At the r2SCAN+rVV10 level, P21/c HfO$_2$ with 12.5% of the cations replaced by Tb, charge-balanced by O vacancies at 3.12% site concentration (zero external stress, random alloy modelled by one Hf$_{28}$Tb$_4$O$_{62}$ SQS) (remark: not checked against measurements) shows an energy relative to the polar Pca21 phase of -17.6 meV per formula unit.